Task: estimate the r2SCAN+rVV10 result for a (10-1)-oriented AsS2 surface (P2_1) (top layer S, then S and As2S2, from the bulk band edges).
Answer: ionization energy 5.78 eV

Q: What does HSE06 give for the (11-1) surface of TbNbO4 (C2/c) (ending in O over Tb, from the bulk band edges) (remark: 4f levels left out)?
A: The ionization energy is 6.59 eV.

Q: What does r2SCAN+rVV10 give for the (101) surface of MgGa2SnAs4 (I-42m) (ending in half a plane of Mg over As, from the bulk band edges)?
A: The ionization energy is 4.81 eV.

Q: What does r2SCAN+rVV10 give for the (331) surface of BaSrAuAs (F-43m) (ending in half a plane of Au over Ba, from the bulk band edges)?
A: The ionization energy is 3.18 eV.

Task: estimate the HSE06 result for a (001)-oriented VRhAs surface (Pnma) (top layer V, then As, from the bulk band edges).
Answer: ionization energy 3.89 eV

Task: estimate the r2SCAN result for a (100)-oriented double perovskite Sr2AlTaO6 surface (top layer AlTaO4, then Sr2O2, from the bulk band edges).
Answer: ionization energy 6.32 eV

Task: estimate the HSE06 result for the (010) surface of C10H8O6Zn (C2/c) (ending in 2 H over 2 O, from the bulk band edges).
Answer: ionization energy 6.46 eV

Task: estimate the r2SCAN result for a (410)-oriented AlVMoO7 surface (Pnma) (top layer O, then O and 2 O, from the bulk band edges).
Answer: ionization energy 8.25 eV

Task: estimate the HSE06 result for the (33-1) surface of GaAl2As3 (Cc) (ending in GaAl2As3 over GaAl2As3, from the bulk band edges).
Answer: ionization energy 5.64 eV

Q: What does r2SCAN give for a (100)-oriented La2O(CN2)2 surface (C2/c) (top layer N, then C, from the bulk band edges)?
A: The ionization energy is 6.73 eV.

Task: estimate the r2SCAN result for the (001) surface of Sr2InNbO6 (P21/c) (ending in 2 O over InNb, from the bulk band edges).
Answer: ionization energy 6.29 eV

Q: What does HSE06 give for a (01-11)-oriented La3Zn3Ge2SbO14 surface (P321) (top layer O, then Zn, from the bulk band edges)?
A: The ionization energy is 7.89 eV.

Task: estimate the HSE06 result for a (100)-oriented Ca2Sn2S5 surface (Cmc2_1) (top layer Ca2Sn2S5, then Ca2Sn2S5, from the bulk band edges).
Answer: ionization energy 5.61 eV

Q: What does r2SCAN give for a (011)-oriented GaIrS surface (Pmn2_1) (top layer half a plane of S, then Ga, from the bulk band edges)?
A: The ionization energy is 5.22 eV.

Task: estimate the HSE06 result for a (10-10)-oriented 2H-CuCrO2 surface (top layer CuO2, then 2 Cr, from the bulk band edges).
Answer: ionization energy 5.90 eV

Q: What does r2SCAN+U give for the (100) surface of CoB4O7 (Cmcm) (ending in O over B, from the bulk band edges)?
A: The ionization energy is 9.65 eV.